Calculated properties

LAK on r2SCAN geometries predicts that an O atom (bonded to 3 In; 3.59 Å from the defect) at an O vacancy with one H 2.9 Å away (charge -1; as H on metal; the missing O was bonded to 1 In and 2 Ga; the metals nearest to the vacant site are Ga at 1.4 Å, Ga at 1.6 Å, In at 2.2 Å, Ga at 2.8 Å and Ga at 3.5 Å) in amorphous In-Ga-Zn-O (In:Ga:Zn = 2:3:1) (remark: such values missed their lab check; a learned potential made the glass; metals trap two of the electrons, and in HSE06 such forms are almost never as stable as charge +1) has a quadrupole coupling C_Q of ¹⁷O of 3.39 MHz.
PBEsol ΔSCF on r2SCAN geometries predicts that the complex formed by a Mg substitutional on Hf and a Cu interstitial defect (Mg_Hf–Cu_i) in monoclinic hafnium oxide (charge +1, atom: Mg with 7 O at 2.02 to 2.58 Å and 1 Cu at 2.51 Å, part of the defect) (remark: such values missed their lab check, which had only other elements; the frozen core may make Mg's shifts 10 to 20% too large) has a core-level Mg 2p binding-energy shift (relative to Mg on Hf's site at charge -2) of 0.55 eV.
HSE06 on r2SCAN geometries predicts that interstitial O at the threading edge (a-type) dislocation in SiC in P63mc (4H polytype, Burgers vector 1/3⟨11-20⟩, line along [0001], glide plane (1-100), lowest core structure found, one defect per 10.1 Å of line) (remark: the same calculation in r2SCAN missed its lab check in Si; the clean core has a lower form, which was corrected for; may not be converged with the cell's size; a better reconstructed core would probably bind less) has a binding energy to the dislocation (positive if they attract, Fermi level at mid-gap, charge +1 at the core and 0 in the bulk) of 6.64 eV and a binding energy to the dislocation (positive if they attract, charge 0) of 6.46 eV.
ωB97M-V/SMD//B3LYP-D4 with 12 explicit outer waters gives [Cr(C6H5O7)(OH)(H2O)2]− in water (octahedral, quartet, ligand bound by 1 alcohol O and 2 carboxyl O, protonated at carboxyl O; ligand, in any protonation state: citrate) a total intrinsic atomic orbital charge on the outer waters of -0.28 e.
binary-encounter-Bethe (BEB) theory on G0W0 levels//ωB97X-D3(BJ) gives gaseous BMeI (name: iodo(methyl)boron) (remark: not checked against measurements) an electron energy at the peak of the ionization cross section of 60 eV.
TASK on r2SCAN+rVV10 geometries gives an orthorhombic (Pca2_1) Hf0.5Zr0.5O2(001) ferroelectric capacitor with W(110) electrodes at zero bias (8 cation layers thick, ordered cation sublattice, bcc W matched to the film's in-plane cell, single-domain model with abrupt interfaces, polarization taken relative to cubic fluorite, Nb-substituted first electrode plane at the top interface, polarization pointing away from that interface) (remark: not checked against measurements) an out-of-plane electric field in the film (negative if it opposes the polarization) of 5.4 MV/cm.
CCSD(T) with measured sublimation enthalpies predicts that the reaction Ir(C2H4)2Cp(g) + 41/4 O2(g) → Ir(s) + 9 CO2(g) + 4 H2(g) + 5/2 H2O(g) has a reaction enthalpy at 298 K of -44.87 eV.
LC-ωPBE-D3(BJ)/SMD//B3LYP-D4 with no outer waters predicts that the aqueous conversion of [Ce(C4H5NO4)(H2O)6]⁺ (tricapped trigonal prismatic, doublet, ligand bound by 1 amine N and 2 carboxyl O) to [Ce(C4H5NO4)(H2O)5]⁺ (dodecahedral, doublet, ligand bound by 1 amine N and 2 carboxyl O) (balanced by liquid water; ligand, in any protonation state: L-aspartate) (remark: not checked against measurements) has a standard Gibbs energy change at 25 °C of -7.0 kJ/mol.